compound  case  functional  remark  result
OH-terminated α-cristobalite SiO2(101) with 4.9 OH nm⁻² as single silanols  reaction O-SiH2(OH)* + H2O → O-SiH(OH)2* + H2 (co-reactant's ligand exchange; following O-H* + SiH2(NEt2)2 → O-SiH2(NEt2)* + HNEt2 and then O-SiH2(NEt2)* + H2O → O-SiH2(OH)* + HNEt2; the grafted Si is bonded to one O of the surface), 1.63 nm² cell  rev-vdW-DF2//r2SCAN+rVV10  r2SCAN+rVV10 missed its lab check on barriers; a higher saddle may lie on the way  energy barrier relative to the adsorbed reactants 1.42 eV; relative energy of the TS (separated reactants = 0) 0.70 eV; E(TS) − E(adsorbed products) 1.93 eV
otherwise clean Ge(111)-2×2 with adatoms  reaction CH3* + H* → CH4(g) (recombinative desorption) at an adatom and the nearest rest atom (Ge-CH3 and Ge-H), 1.66 nm² cell  RPBE//r2SCAN+rVV10  r2SCAN+rVV10 missed its lab check on barriers  activation energy 2.22 eV; reverse activation barrier measured from the adsorbed final state 2.41 eV
(0001) surface of β-Si3N4 with 6.0 NH2 nm⁻² and 6.0 NH nm⁻²  etch step (*N)2(*NH)SiF + HF(g) + NH3(g) → (*N)(*NH)SiF2 + *NH + NH3(g) (HF breaking the Si-N back bond (to *N), with NH3 as the proton's relay), 1.50 nm² cell  r2SCAN+rVV10  this method missed its lab check on barriers; a higher saddle may lie on the way; the saddle covers only a later part of the step  activation barrier relative to the adsorbed state 1.25 eV; transition-state energy vs. reactants at infinite separation 0.00 eV